r²SCAN+D3(BJ)-ATM+SOC gives the (11-20) surface plane of AgGaNBr (space group R3m) (10.0 Å thick film) an electron affinity of 5.48 eV. PBE predicts that the (010) surface plane of PtNiGe$_2$ (space group P2$_1$/m) (3.6 Å thick film) has a work function of 4.85 eV.